DFT results

Formula & Case & Method & Remark & Energy of the lowest minority-spin VBM-derived level relative to the undoped VBM [eV] & Spectral weight of the lowest VBM-derived level (minority spin) [%] & Doping-induced shift of the second-lowest level of the split valence band edge (minority spin) [eV] & Spectral weight of the second-lowest VBM-derived level (minority spin) [%] \\
\hline
SiGe (F-43m) with Mg on 3.12% of the Si sites (7.3×10²⁰ cm⁻³) & ordered alloy, periodic array of neutral dopants, at the undoped r2SCAN lattice, no spin-orbit coupling & DFT (r2SCAN) & not checked against measurements & -0.543 & 23 & 0.281 & 75 \\